Calculated properties

Within DFT-r2SCAN, Y2Cu(SO4)2(TeO3)2 [P-1, no. 2] is found to have a rms displacement along one axis at 0 K (Y) of 0.037 Å, a rms displacement along one axis at 0 K (Cu) of 0.041 Å, a rms displacement along one axis at 0 K (Te) of 0.034 Å, a rms displacement along one axis at 0 K (S) of 0.042 Å and a rms displacement along one axis at 0 K (O) of 0.061 Å.
C4H4BrCsN2O3 [P21/c] was studied in r2SCAN+rVV10, where its rms displacement along one axis at 0 K (Cs) equals 0.050 Å, its rms displacement along one axis at 0 K (C) equals 0.064 Å, its rms displacement along one axis at 0 K (O) equals 0.077 Å, its rms displacement along one axis at 0 K (N) equals 0.069 Å, its rms displacement along one axis at 0 K (H) equals 0.137 Å and its rms displacement along one axis at 0 K (Br) equals 0.057 Å.
half-Heusler ErNiSb [F-43m] was studied in DFT-r2SCAN, where its rms displacement along one axis at 0 K (Er) equals 0.031 Å, its rms displacement along one axis at 0 K (Ni) equals 0.043 Å and its rms displacement along one axis at 0 K (Sb) equals 0.033 Å.
Within DFT-r2SCAN, CaLuO(BO3) [Pnma, no. 62] is found to have a rms displacement along one axis at 0 K (Ca) of 0.046 Å, a rms displacement along one axis at 0 K (Lu) of 0.030 Å, a rms displacement along one axis at 0 K (B) of 0.052 Å and a rms displacement along one axis at 0 K (O) of 0.057 Å.